Within DFT (PBE), a (0001)-oriented surface of hcp Au (space group P6<sub>3</sub>/mmc) (7.3 Å slab) is found to have an E<sub>surf</sub> of 0.67 J m-2. As measured, Au (Fm-3m) has a mean surface energy of 1.4 J/m² (solid-vapor).
Within r2SCAN meta-GGA, a (11-20)-oriented surface of ordered In<sub>0.5</sub>Ga<sub>0.5</sub>P<sub>0.5</sub>As<sub>0.5</sub> (space group R3m) (8.3 Å slab) (remark: doubtful: it includes the strain energy of another functional's geometry) is found to have an E<sub>surf</sub> of 0.68 J m-2.